First-principles data

Task: estimate the phonons at Γ and the response to a field (r²SCAN) result for Zn3Se2S (space group Cc).
Answer: zero-frequency dielectric constant ε(0) given to AMSET 9.2 and effective polar phonon frequency in energy units 34 meV

Q: What does r²SCAN+rVV10 give for MgZn3Se4 (space group I-42m)?
A: The calculated minimum direct band gap is 2.19 eV.

Task: estimate the Boltzmann equation in PET-OMat, on a structure that the potential relaxed and DFT didn't result for triclinic MnTaO4 (space group P-1, triclinic) (temperature: 300, grain: 20) (remark: without scattering by spins).
Answer: mean phonon thermal conductivity κph at 300 K from the Peierls-Boltzmann equation with a learned interatomic potential 7.13 W m⁻¹ K⁻¹, lattice thermal conductivity (LTC) along the highest-LTC direction, MLFF-based BTE, 300 K 9.38 W m⁻¹ K⁻¹, lattice thermal conductivity along the least conductive direction at 300 K (BTE, machine-learned potential) 4.40 W m⁻¹ K⁻¹, lattice thermal conductivity anisotropy ratio κ_max/κ_min at 300 K (BTE, machine-learned potential) 2.13, average isotopically pure lattice thermal conductivity at 300 K (BTE, machine-learning potential) 7.14 W m⁻¹ K⁻¹ and 300 K lattice thermal conductivity (LTC) along a from the Peierls–Boltzmann equation using a machine-learned potential 6.95 W m⁻¹ K⁻¹

Task: estimate the r²SCAN+rVV10 result for tetragonal Al4SnSb2Se (space group I-42m, tetragonal).
Answer: shear modulus 30 GPa and elastic modulus 77 GPa

Task: estimate the DFT (r2SCAN) result for Ca5Al2 (space group P21/m).
Answer: formation energy per atom -0.17 eV per atom

Q: What does DFT-PBEsol give for the (100) surface plane of cubic RhBe (space group Pm-3m, cubic)?
A: The surface energy σ is 2.65 J/m^2.

Q: What does DFT (r2SCAN) give for monoclinic Cs2SnSe3 (space group C2/m, monoclinic)?
A: The LTC in the direction of easiest heat flow at 300 K from the phonon Boltzmann equation at the r2SCAN level is 0.34 W m⁻¹ K⁻¹.

Q: What does r²SCAN+rVV10 give for the (102) surface plane of permingeatite (Cu3SbSe4)?
A: The surface energy σ is 0.43 J/m^2.

Task: estimate the DFT (r2SCAN) result for rhombohedral Ba3CdO4 (space group R-3c, rhombohedral).
Answer: shear modulus 30 GPa and elastic modulus 79 GPa

Q: What does DFT (r2SCAN) give for the (010) surface plane of orthorhombic SrAg2SiS4 (space group I222, orthorhombic)?
A: The IP is 5.46 eV.

Task: estimate the DFT (r2SCAN) result for HfTa3C2 (space group P3m1).
Answer: volume 14.3 A^3/atom

Task: estimate the DFT (r2SCAN) result for monoclinic Sc2V3O8 (space group C2, monoclinic).
Answer: ρ 4.05 g/cc, energy above the lowest-energy combination of other phases 114 meV atom⁻¹ and cohesive energy 6.46 eV per atom